We ran PBE+D3(BJ) on a 2D form of VSe₂ (vanadium diselenide) (space group P3̄m1, No. 164) (2-layer) (remark: not the ground state) and found that its nearest-neighbor distance averaged over all atoms is 2.469 Å, its vertical height h between the lowest and highest atoms is 9.170 Å and its average layer-to-layer distance is 5.999 Å.
We ran WC on ordered InSb₀.₂₅P₀.₇₅ (space group P4̄3m, No. 215) (remark: doubtful: it includes the strain energy of another functional's geometry) and found that its excess enthalpy over a mechanical mixture of F4̄3m InSb and F4̄3m InP is 41.49 meV per atom.